Formula  Symmetry  System  Theory  Remark  Substitution energy [eV]
Hf4GeSi  P4/mcc  Zr substituting for Hf, 1 in 16  r2SCAN  -  -0.09
SrAgZn$_2$In  C2  Pd on the Ag site, 1 out of 5  PBEsol  -  -0.70
TiSnSe4  P-3m1  Hf substituting for Sn, 1 in 8  r2SCAN+D3(BJ)  -  -2.83
Sr3GeO  Imma  As substituting for Ge, 1 in 8  SCAN+rVV10  doubtful: it includes the strain energy of another functional's geometry  -0.80
Ca$_2$Pd  P31m  Ni on the Pd site (site 2 of 2), 1 out of 9  MACE-MPA-0 (machine-learned potential)  -  1.53
Mo3VS4Se4  Imm2  Fe substituting for Mo (next to 4 S and 2 Se), 1 in 6  r2SCAN+rVV10  -  1.79
Pd$_3$Ni$_3$GeSi$_2$  P31m  Ga on the Si site, 1 out of 6  r2SCAN  doubtful: it includes the strain energy of another functional's geometry  0.20
MgBeSi$_2$P$_4$  I-4  Sn on the Si site (site 2 of 2), 1 out of 10  LAK  doubtful: it includes the strain energy of another functional's geometry  0.51
GeSi$_{11}$  R3  As on the Ge site, 1 out of 4  LDA  doubtful: it includes the strain energy of another functional's geometry  0.33
CaY$_2$ZrO$_6$  R3  Lu on the Y site (site 2 of 2), 1 out of 8  LDA  doubtful: it includes the strain energy of another functional's geometry  0.18
ordered Bi$_2$S$_{0.5}$Te$_{2.5}$  P1  Sb on the Te site (site 5 of 5), 1 out of 15  HSE06+D3(BJ)  doubtful: it includes the strain energy of another functional's geometry  1.03
PtPdNi6  P4/mmm  In substituting for Pd, 1 in 4  r2SCAN  -  -0.16
Ti$_3$TaMo$_8$  Immm  Pb on the Mo site (next to 9 Mo, 2 Ta and 3 Ti), 1 out of 24  BEEF-vdW  doubtful: it includes the strain energy of another functional's geometry  2.43
Hg$_4$Zn$_3$Te$_7$  Cm  Al on the Hg site (site 4 of 4), 1 out of 12  r2SCAN+D3(BJ)  doubtful  -0.16
La2Ru3CoGa4  C222  Cu substituting for Ru (site 2 of 3), 1 in 9  r2SCAN  -  -0.15
RbK2TlCl4  P2/m  Se substituting for Cl (next to 3 K, 1 Rb and 2 Tl), 1 in 16  MACE-MPA-0 (machine-learned potential)  -  2.55
ordered Ba$_2$AuAs$_{0.5}$P$_{0.5}$  P2/m  S on the P site, 1 out of 4  r2SCAN  -  -2.11
NbCo2  Fd-3m  Au substituting for Nb, 1 in 8  r2SCAN  doubtful: the cells may be in different spin or electronic states, so their differences needn't come from the stated change  -2.38
CaNiO3  R-3c  Y substituting for Ca, 1 in 8  optB88-vdW  doubtful: it includes the strain energy of another functional's geometry  -3.60
MgAl$_2$O$_4$ (magnesium aluminium oxide)  I4$_1$/amd  Pt on the Al site, 1 out of 8  LAK  doubtful: it includes the strain energy of another functional's geometry  8.04
La$_5$Ag$_4$Al  P4/mmm  Tl on the Al site, 1 out of 4  PBEsol  -  -0.14
NbW$_7$  P4/mmm  Hf on the Nb site, 1 out of 4  PBEsol  -  0.18
1T-NbS2  P-3m1  Cu substituting for Nb, 1 in 9  r2SCAN+D3(BJ)  -  3.44
KNaCuAs  P2$_1$/m  Cd on the Cu site, 1 out of 8  r2SCAN+SOC  doubtful: it includes the strain energy of another functional's geometry  0.75
Cu$_2$SnTe$_3$  Cm  Bi on the Cu site, 1 out of 10  r2SCAN  -  1.69
InBi (indium monobismuthide)  P4/nmm  Hf on the In site, 1 out of 16  PET-OMat-S (machine-learned potential)  doubtful: it relaxed to a cell whose proportions differ from the given one's by over 8%  0.60
Bi$_2$Sb$_2$Ga$_2$Te$_9$  -  Ge on the Sb site in a sheet, 1 out of 4  PET-MAD-S 1.6 (machine-learned potential)  -  0.72
SrPd4Al8  C2/m  Pt substituting for Pd, 1 in 8  OFR2  doubtful: it includes the strain energy of another functional's geometry  -0.46
In$_3$P$_2$O$_8$  I-43d  S on the P site, 1 out of 8  PBEsol  -  5.20
V$_2$GaC  P6$_3$/mmc  Bi on the Ga site, 1 out of 8  optB86b-vdW  doubtful: it includes the strain energy of another functional's geometry  1.90
ZrPtIn  F-43m  Co on the Pt site, 1 out of 8  r2SCAN  -  2.29
Ra$_2$YOsO$_6$  Fm-3m  S on the O site, 1 out of 18  r2SCAN  not the ground state  3.40